Simulation summary

1. stannite Cu2HgSe4Sn: r²SCAN formation energy -0.33 eV per atom
2. YTOS (Y2Ti2O5S2) (I4/mmm): r2SCAN+rVV10 formation energy -3.25 eV per atom
3. carlfriesite (CaO8Te3): HSE06 formation energy -1.39 eV per atom
4. AsC7Si4V20 (Cmm2): r²SCAN formation energy -0.55 eV per atom